Simulation summary

With DD-RSH-CAM, we obtain for an Au(i) center in rhombohedral Bi2Se3 an Au–Se nearest-neighbour bond length for charge +1 of 2.46 Å.